Simulation summary

Calculations on Y2MgNiO6 [P21/c] with r2SCAN+U yield a zz component of the Y electric-field-gradient tensor in its principal axis system of -6.96 ×10²¹ V/m², an Y-site field-gradient asymmetry parameter of 0.13, a zz component of the Mg electric-field-gradient tensor in its principal axis system of -0.45 ×10²¹ V/m², a Mg-site field-gradient asymmetry parameter of 0.64, a magnitude of e²qQ/h at the Mg site of 2.19 MHz and a maximum magnesium nuclear quadrupole resonance (NQR) frequency of 0.614 MHz. Calculations on SrAu3Zn2 [#63] with r2SCAN meta-GGA yield a zz component of the Sr electric-field-gradient tensor in its principal axis system of 3.81 ×10²¹ V/m², a Sr-site field-gradient asymmetry parameter of 0.26, a magnitude of e²qQ/h at the Sr site of 28.1 MHz, a maximum strontium nuclear quadrupole resonance (NQR) frequency of 4.65 MHz, a zz component of the Zn electric-field-gradient tensor in its principal axis system of -2.68 ×10²¹ V/m² and a Zn-site field-gradient asymmetry parameter of 0.14. Calculations on NbCrB3 [Cmcm] with r2SCAN meta-GGA yield a zz component of the Nb electric-field-gradient tensor in its principal axis system of 4.88 ×10²¹ V/m², a Nb-site field-gradient asymmetry parameter of 0.56, a magnitude of e²qQ/h at the Nb site of 37.8 MHz, a maximum niobium nuclear quadrupole resonance (NQR) frequency of 6.13 MHz, a zz component of the Cr electric-field-gradient tensor in its principal axis system of 2.44 ×10²¹ V/m² and a Cr-site field-gradient asymmetry parameter of 0.99. With r2SCAN meta-GGA, we obtain for Sc3MgCu4 [#166] a zz component of the Mg electric-field-gradient tensor in its principal axis system of 0.36 ×10²¹ V/m², a Mg-site field-gradient asymmetry parameter of 0.00, a magnitude of e²qQ/h at the Mg site of 1.73 MHz and a maximum magnesium nuclear quadrupole resonance (NQR) frequency of 0.520 MHz. With r2SCAN meta-GGA, we obtain for FeGaAl [#107] a zz component of the Al electric-field-gradient tensor in its principal axis system of -0.61 ×10²¹ V/m², an Al-site field-gradient asymmetry parameter of 0.30, a magnitude of e²qQ/h at the Al site of 2.15 MHz and a maximum aluminum nuclear quadrupole resonance (NQR) frequency of 0.635 MHz. Calculations on HfAu4 [#87] with r2SCAN meta-GGA yield a zz component of the Hf electric-field-gradient tensor in its principal axis system of -7.40 ×10²¹ V/m², a Hf-site field-gradient asymmetry parameter of 0.00, a magnitude of e²qQ/h at the Hf site of 603 MHz and a maximum hafnium nuclear quadrupole resonance (NQR) frequency of 129 MHz. With r2SCAN meta-GGA, we obtain for SrEuAl3O7 [#35] a zz component of the Sr electric-field-gradient tensor in its principal axis system of -7.35 ×10²¹ V/m², a Sr-site field-gradient asymmetry parameter of 0.35, a magnitude of e²qQ/h at the Sr site of 54.2 MHz and a maximum strontium nuclear quadrupole resonance (NQR) frequency of 8.95 MHz. With r2SCAN meta-GGA, we obtain for CoGe13Si17P [#1] a zz component of the Co electric-field-gradient tensor in its principal axis system of 4.55 ×10²¹ V/m², a Co-site field-gradient asymmetry parameter of 0.54, a magnitude of e²qQ/h at the Co site of 46.2 MHz, a maximum cobalt nuclear quadrupole resonance (NQR) frequency of 9.59 MHz, a zz component of the P electric-field-gradient tensor in its principal axis system of -6.28 ×10²¹ V/m² and a P-site field-gradient asymmetry parameter of 0.19. With r2SCAN meta-GGA, we obtain for Y5Zn2 [#15] a zz component of the Zn electric-field-gradient tensor in its principal axis system of 4.32 ×10²¹ V/m², a Zn-site field-gradient asymmetry parameter of 0.60, a magnitude of e²qQ/h at the Zn site of 12.7 MHz and a maximum zinc nuclear quadrupole resonance (NQR) frequency of 3.60 MHz. Calculations on InGaThBr6 [#163] with r2SCAN+rVV10 yield a zz component of the Br electric-field-gradient tensor in its principal axis system of -8.46 ×10²¹ V/m², a Br-site field-gradient asymmetry parameter of 0.43, a magnitude of e²qQ/h at the Br site of 63.2 MHz and a maximum bromine nuclear quadrupole resonance (NQR) frequency of 32.6 MHz. Calculations on Ba3Y2O5Cl2 [#139] with r2SCAN meta-GGA yield a zz component of the Y electric-field-gradient tensor in its principal axis system of 12.2 ×10²¹ V/m², an Y-site field-gradient asymmetry parameter of 0.00, a zz component of the Cl electric-field-gradient tensor in its principal axis system of 1.08 ×10²¹ V/m², a Cl-site field-gradient asymmetry parameter of 0.00, a magnitude of e²qQ/h at the Cl site of 2.13 MHz and a maximum chlorine nuclear quadrupole resonance (NQR) frequency of 1.06 MHz. Calculations on LaPaN2Te [#107] with r2SCAN meta-GGA yield a zz component of the La electric-field-gradient tensor in its principal axis system of 2.65 ×10²¹ V/m², a La-site field-gradient asymmetry parameter of 0.00, a magnitude of e²qQ/h at the La site of 13.2 MHz, a maximum lanthanum nuclear quadrupole resonance (NQR) frequency of 2.83 MHz, a zz component of the Pa electric-field-gradient tensor in its principal axis system of 55.7 ×10²¹ V/m² and a Pa-site field-gradient asymmetry parameter of 0.00. Calculations on ScTiCu4GaAl [#123] with r2SCAN meta-GGA yield a zz component of the Sc electric-field-gradient tensor in its principal axis system of 0.49 ×10²¹ V/m², a Sc-site field-gradient asymmetry parameter of 0.00, a magnitude of e²qQ/h at the Sc site of 2.60 MHz, a maximum scandium nuclear quadrupole resonance (NQR) frequency of 0.557 MHz, a zz component of the Ti electric-field-gradient tensor in its principal axis system of -1.08 ×10²¹ V/m² and a Ti-site field-gradient asymmetry parameter of 0.00. Calculations on Ca2LaAu6 [P6/mmm] with r2SCAN meta-GGA yield a zz component of the Ca electric-field-gradient tensor in its principal axis system of 0.18 ×10²¹ V/m², a Ca-site field-gradient asymmetry parameter of 0.00, a magnitude of e²qQ/h at the Ca site of 0.175 MHz, a maximum calcium nuclear quadrupole resonance (NQR) frequency of 0.037 MHz, a zz component of the La electric-field-gradient tensor in its principal axis system of 2.88 ×10²¹ V/m² and a La-site field-gradient asymmetry parameter of 0.00. With r2SCAN+rVV10, we obtain for RbZnAlAs2 [#67] a zz component of the As electric-field-gradient tensor in its principal axis system of 4.50 ×10²¹ V/m², an As-site field-gradient asymmetry parameter of 0.16, a magnitude of e²qQ/h at the As site of 33.8 MHz and a maximum arsenic nuclear quadrupole resonance (NQR) frequency of 17.0 MHz. With r2SCAN meta-GGA, we obtain for Li3Mg2TaO6 [#12] a zz component of the Mg electric-field-gradient tensor in its principal axis system of 0.36 ×10²¹ V/m², a Mg-site field-gradient asymmetry parameter of 0.32, a magnitude of e²qQ/h at the Mg site of 1.73 MHz, a maximum magnesium nuclear quadrupole resonance (NQR) frequency of 0.508 MHz, a zz component of the Ta electric-field-gradient tensor in its principal axis system of 9.45 ×10²¹ V/m² and a Ta-site field-gradient asymmetry parameter of 0.43. Calculations on LiCr2PaO8 [#119] with r2SCAN meta-GGA yield a zz component of the Li electric-field-gradient tensor in its principal axis system of 0.043 ×10²¹ V/m², a Li-site field-gradient asymmetry parameter of 0.00, a magnitude of e²qQ/h at the Li site of 0.041 MHz and a maximum lithium nuclear quadrupole resonance (NQR) frequency of 0.021 MHz. With r2SCAN meta-GGA, we obtain for Y3Cu2Ag [#123] a zz component of the Cu electric-field-gradient tensor in its principal axis system of 0.27 ×10²¹ V/m², a Cu-site field-gradient asymmetry parameter of 0.00, a magnitude of e²qQ/h at the Cu site of 1.44 MHz, a maximum copper nuclear quadrupole resonance (NQR) frequency of 0.718 MHz, a zz component of the Ag electric-field-gradient tensor in its principal axis system of -0.99 ×10²¹ V/m² and an Ag-site field-gradient asymmetry parameter of 0.00. Calculations on nickel chromite (NiCr2O4) [#46] with r2SCAN+U yield a zz component of the Ni electric-field-gradient tensor in its principal axis system of 5.99 ×10²¹ V/m², a Ni-site field-gradient asymmetry parameter of 0.12, a magnitude of e²qQ/h at the Ni site of 23.5 MHz and a maximum nickel nuclear quadrupole resonance (NQR) frequency of 11.8 MHz. Calculations on CoAl2 [#123] with r2SCAN meta-GGA yield a zz component of the Co electric-field-gradient tensor in its principal axis system of -2.74 ×10²¹ V/m², a Co-site field-gradient asymmetry parameter of 0.00, a magnitude of e²qQ/h at the Co site of 27.8 MHz, a maximum cobalt nuclear quadrupole resonance (NQR) frequency of 5.97 MHz, a zz component of the Al electric-field-gradient tensor in its principal axis system of 5.84 ×10²¹ V/m² and an Al-site field-gradient asymmetry parameter of 0.47. With r2SCAN meta-GGA, we obtain for SrPd2Ge [#62] a zz component of the Sr electric-field-gradient tensor in its principal axis system of 4.94 ×10²¹ V/m², a Sr-site field-gradient asymmetry parameter of 0.46, a magnitude of e²qQ/h at the Sr site of 36.4 MHz, a maximum strontium nuclear quadrupole resonance (NQR) frequency of 5.97 MHz, a zz component of the Pd electric-field-gradient tensor in its principal axis system of 6.96 ×10²¹ V/m² and a Pd-site field-gradient asymmetry parameter of 0.76. With r2SCAN meta-GGA, we obtain for La2Rh2CuGe3 [#38] a zz component of the Cu electric-field-gradient tensor in its principal axis system of 7.64 ×10²¹ V/m², a Cu-site field-gradient asymmetry parameter of 0.25, a magnitude of e²qQ/h at the Cu site of 40.6 MHz and a maximum copper nuclear quadrupole resonance (NQR) frequency of 20.5 MHz. Calculations on SrMg9Ga2 [#141] with r2SCAN meta-GGA yield a zz component of the Sr electric-field-gradient tensor in its principal axis system of -1.13 ×10²¹ V/m², a Sr-site field-gradient asymmetry parameter of 0.00, a magnitude of e²qQ/h at the Sr site of 8.31 MHz, a maximum strontium nuclear quadrupole resonance (NQR) frequency of 1.39 MHz, a zz component of the Ga electric-field-gradient tensor in its principal axis system of -3.09 ×10²¹ V/m² and a Ga-site field-gradient asymmetry parameter of 0.88. With r2SCAN+U, we obtain for MgWF6 [#148] a zz component of the F electric-field-gradient tensor in its principal axis system of 10.0 ×10²¹ V/m² and a F-site field-gradient asymmetry parameter of 0.22.